Calculated properties

| Formula | System | Functional | Shortest nonbonded distance from adsorbate C to surface H [Å] |
|---|---|---|---|
| W(CO)$_{6}$ on the α-cristobalite SiO$_{2}$(101) facet with 4.9 Si–CH$_{3}$ moieties per nm² | molecular adsorption, coverage 0.61 nm⁻² | r2SCAN+rVV10 | 2.69 |